DFT results

HSE06 on r2SCAN geometries gives an O atom (bonded to 1 In and 2 Ga; to 2 In and 2 Ga without the defect; 3.06 Å from the defect) at interstitial H (charge -1; as H on metal; nearest metals Zn at 1.6 Å, Zn at 1.7 Å, In at 3.2 Å, In at 3.2 Å and Ga at 3.3 Å) in amorphous InGaZnO4 (remark: such values missed their lab check; a learned potential made the glass; usually not the lowest form at this charge) a C_Q (e²qQ/h) of ¹⁷O of 3.67 MHz.